First-principles data

At the HSE06 ΔSCF on r2SCAN geometries level, a Zn atom (neighbours O at 1.92, 1.99 and 2.14 Å; H at 1.66 Å; nearest metal Ga at 2.94 Å; 1.66 Å from the defect) at an O vacancy holding two H (charge 0; as two H on metals; the missing O was bonded to 3 In and 1 Zn; nearest metals Zn at 1.9 Å, In at 2.2 Å, In at 2.2 Å, In at 2.3 Å and Ga at 3.1 Å) in a-InGaZnO4 model prepared by cooling at 3 K/ps (remark: not checked against measurements; a learned potential made the glass) shows a core-electron binding energy shift ΔCEBE of Zn 2p from the Zn mean in the defect-free film of 0.15 eV.